Computed values

Ag5Al6(001) surface (C2/m, monoclinic), 13.3 Å film by HSE06 => calculated electronic band gap 0.00 eV